First-principles data

InGaZnO4 [P2/m, No. 10], complex formed by an O vacancy and N replacing O, an ordered alloy / HSE06 (remark: the host may rearrange around N_O–v_O(+4); N_O–v_O(+4) may not be converged) / transition level (2+/4+) above E_v: 0.73 eV / transition level (2+/4+) below E_c: 2.25 eV
BaAl2(P2O7)2 [P-1, No. 2], O interstitial / DD-RSH-CAM / double acceptor level (2-/-) above E_v: 4.77 eV / double acceptor level (2-/-) below E_c: 5.51 eV
Lu3B5O12 [Pmna], N on O's site, site 4g at 0.25 0.66 0.25 / HSE06 (remark: further charges may be stable) / acceptor ionization energy (-/0): 1.93 eV / acceptor level (-/0) below E_c: 5.23 eV
o-HfO2 [Pca21, No. 29], complex formed by Si replacing Hf and Mg replacing Hf / PBE0 (remark: the host may rearrange around Mg_Hf–Si_Hf(0)) / transition level (2-/0) above E_v: 2.18 eV
Ga4SnS7 [Pc, No. 7], S interstitial / HSE06 / transition level (0/2+) above E_v: 1.08 eV / transition level (0/2+) below E_c: 2.16 eV / transition level (2-/0) above E_v: 2.27 eV / transition level (2-/0) below E_c: 0.97 eV
BaYAgTe3 [Cmcm, No. 63], Zr replacing Y / HSE06 (remark: further charges may be stable) / donor level (0/+) above E_v: 0.84 eV / donor ionization energy (0/+): 0.52 eV
Zn4P6ON12 [I-43m, No. 217], S replacing N / HSE06 / donor level (0/+) above E_v: 3.92 eV / donor ionization energy (0/+): 0.71 eV / acceptor ionization energy (-/0): 3.92 eV / acceptor level (-/0) below E_c: 0.71 eV
InGaN2 [Pmc21, No. 26], C replacing N, site 2a at 0 0.18 0.6 / HSE06 (remark: further charges may be stable) / acceptor ionization energy (-/0): 0.67 eV / acceptor level (-/0) below E_c: 0.92 eV
V2O5 [Pnma, No. 62], O vacancy, site 4c at 0.29 0.25 0.88 / HSE06 (remark: further charges may be stable) / double donor level (+/2+) above E_v: 2.40 eV / double donor level (+/2+) below E_c: 1.16 eV
GeSb4S7 [P21/m, No. 11], Ni replacing Ge / r2SCAN+rVV10 with HSE06 band edges (remark: further charges may be stable) / donor level (0/+) above E_v: 0.01 eV / donor ionization energy (0/+): 1.62 eV / acceptor ionization energy (-/0): 1.02 eV / acceptor level (-/0) below E_c: 0.61 eV / double acceptor level (2-/-) above E_v: 1.20 eV / double acceptor level (2-/-) below E_c: 0.43 eV
Sr2CaWO6 [P21/c, No. 14], N replacing O, site 4e at 0.27 0.73 0.45 / HSE06 / triple donor level (2+/3+) above E_v: 0.94 eV / triple donor level (2+/3+) below E_c: 3.68 eV / double donor level (+/2+) above E_v: 2.03 eV / double donor level (+/2+) below E_c: 2.60 eV / transition level (-/+) above E_v: 2.06 eV / transition level (-/+) below E_c: 2.56 eV
zincblende ZnSe [F-43m, No. 216], Fe replacing Zn / HSE06 / donor level (0/+) above E_v: 0.33 eV / donor ionization energy (0/+): 2.09 eV [expt.: ZnSe (F-43m): defect level above the valence band = 1.25 eV (for Fe, single donor (0/+))]
theta-Al2O3 [C2/m], vacancy of O next to interstitial H / HSE06 (remark: the atom fills the vacancy) / transition level (+/3+) above E_v: 1.92 eV / transition level (+/3+) below E_c: 4.65 eV / transition level (-/+) above E_v: 5.41 eV / transition level (-/+) below E_c: 1.16 eV
zincite (ZnO), S replacing O / PBE0 (remark: the host may rearrange around S_O(+2)) / transition level (0/2+) above E_v: 0.45 eV
8H-ZnS [P63mc, No. 186], S interstitial / HSE06 / donor level (0/+) above E_v: 0.56 eV / donor ionization energy (0/+): 2.82 eV / transition level (2-/0) above E_v: 3.15 eV / transition level (2-/0) below E_c: 0.24 eV
CuScHfS4 [Imma], Gd on Cu's site / HSE06 (remark: further charges may be stable; 4f levels left out) / double donor level (+/2+) above E_v: 0.87 eV / double donor level (+/2+) below E_c: 0.03 eV / donor level (0/+) above E_v: 0.90 eV / donor ionization energy (0/+): 0.00 eV
ZrSnS3 [Pnma], S vacancy, site 4c at 0.27 0.25 0.22 / HSE06 (remark: further charges may be stable) / double donor level (+/2+) above E_v: 0.95 eV / double donor level (+/2+) below E_c: 0.58 eV / donor level (0/+) above E_v: 1.08 eV / donor ionization energy (0/+): 0.44 eV
Ag3SbSe2S2 [C2], Ag vacancy, site 4c at 0.22 0.34 0.27 / r2SCAN+rVV10 with HSE06 band edges / acceptor ionization energy (-/0): 0.03 eV / acceptor level (-/0) below E_c: 1.05 eV
Hf3GeO8 [I-42m], O vacancy, site 8i at 0.21 0.21 0.41 / HSE06 / transition level (0/2+) above E_v: 3.00 eV / transition level (0/2+) below E_c: 3.39 eV
LiNbO3-type ZnTiO3 [R3c, No. 161], N replacing O / HSE06 / triple donor level (2+/3+) above E_v: 1.50 eV / triple donor level (2+/3+) below E_c: 3.07 eV
AgGaSiS4 [I-4], Ga on Si's site / HSE06 (remark: further charges may be stable) / donor level (0/+) above E_v: 0.08 eV / donor ionization energy (0/+): 3.48 eV / acceptor ionization energy (-/0): 0.46 eV / acceptor level (-/0) below E_c: 3.10 eV
cubic perovskite CsCaF3 [Pm-3m], S on F's site / r2SCAN with HSE06 band edges (remark: further charges may be stable) / acceptor ionization energy (-/0): 4.99 eV / acceptor level (-/0) below E_c: 4.25 eV
ErMoO4Cl [C2/m], interstitial O / HSE06 (remark: 4f levels left out) / double donor level (+/2+) above E_v: 0.72 eV / double donor level (+/2+) below E_c: 3.04 eV / donor level (0/+) above E_v: 0.92 eV / donor ionization energy (0/+): 2.84 eV / transition level (2-/0) above E_v: 2.01 eV / transition level (2-/0) below E_c: 1.75 eV
Bi3In5S12 [C2/m, No. 12], Mg replacing In, site 2c at 0 0 0.5 / HSE06 / transition level (-/+) above E_v: 0.15 eV / transition level (-/+) below E_c: 1.94 eV